Calculated properties

formula  space group  case  method  mean Bader charge on 3 As atoms at 3.1 Å from the defect centre [e]  mean Bader charge on 3 Ga atoms at 3.7 Å from the defect centre [e]  mean Bader charge on 4 As atoms at 4.3 Å from the defect centre [e]  mean Bader charge on 3 Ga atoms at 4.9 Å from the defect centre [e]  mean Bader charge on 3 As atoms at 5.2 Å from the defect centre [e]
zinc-blende GaAs  F-43m  Mg on Ga's site next to a vacancy of As, charge +2  r²SCAN  -0.99  0.60  -0.65  0.67  -0.66